First-principles data

Compound  Method  Result
BaO(100)/NaYS2(10-14) interface  r2SCAN+rVV10  work of interfacial separation 1.14 J m-2; closest atomic contact across the interface 2.23 Å; interfacial dipole -2.77 eV
C2/c Nb2O5(100) on P-3m1 MgI2(0001)  r2SCAN+rVV10  work of interfacial separation 0.248 J m-2; closest atomic contact across the interface 3.23 Å; interfacial dipole 0.300 eV
P-6m2 GaSe(0001) on P63/mmc InGaO3(0001)  r2SCAN+rVV10  work of interfacial separation 0.260 J m-2; closest atomic contact across the interface 3.18 Å; interfacial dipole -0.302 eV
two-layer TiNI  r2SCAN+rVV10  interlayer separation energy 0.275 J m-2; shear stiffness 16.2 GPa/nm; vdW gap between facing atomic planes 3.25 Å
K2Te(111)/CuGaSe2(103) interface, coincidence cell 2  r2SCAN+rVV10  work of interfacial separation 0.462 J m-2; closest atomic contact across the interface 2.48 Å; interfacial dipole -1.71 eV
I4/mcm BaTe2(101) on I-4 ZnGa2Se4(100)  r2SCAN+rVV10  work of interfacial separation 0.612 J m-2; closest atomic contact across the interface 2.59 Å; interfacial dipole -1.22 eV
Pnma YCuS2(100) on Pm-3m SrTiO3(100)  r2SCAN+rVV10  work of interfacial separation 1.12 J m-2; closest atomic contact across the interface 2.25 Å; interfacial dipole 1.78 eV
Zn(0001)/MgAu(111) interface  r2SCAN+rVV10  work of interfacial separation 1.66 J m-2; closest atomic contact across the interface 2.60 Å; Φ(film) − Φ(substrate) -0.0692 eV
P-4m2 InGaP2(100) [zincblende (110)] on Cm ScAl3N4(010) [wurtzite (11-20)]  r2SCAN+rVV10  work of interfacial separation 1.21 J m-2; closest atomic contact across the interface 1.77 Å; interfacial dipole 1.38 eV
CuMnAs(001)/Mg(10-10) interface, coincidence cell 4  r2SCAN+rVV10  work of interfacial separation 2.54 J m-2; closest atomic contact across the interface 2.55 Å; Φ(film) − Φ(substrate) 1.30 eV
Co2FeAl(100)/WC(10-10) interface  r2SCAN+rVV10  work of interfacial separation 6.00 J m-2; closest atomic contact across the interface 2.00 Å; Φ(film) − Φ(substrate) -1.29 eV
KI(110)/In2O3(110) interface  r2SCAN+rVV10  work of interfacial separation 0.592 J m-2; closest atomic contact across the interface 2.74 Å; interfacial dipole -0.564 eV